First-principles data

We ran hybrid DFT (HSE06) on Hf2GaC in P6_3/mmc and found that its average DOS within approximately ±0.2 eV of the Fermi level is 0.214 states/eV per atom, its polycrystalline shear modulus in the Voigt-Reuss-Hill approximation is 115.8 GPa, its aggregate Young's modulus Y (VRH) is 275.9 GPa, its C11 is 323.5 GPa, its C12 is 68.74 GPa and its C13 is 70.89 GPa. When HfIr2 in Cmmm is calculated with PBEsol+SOC, the average DOS within approximately ±0.2 eV of the Fermi level is 0.642 states/eV per atom.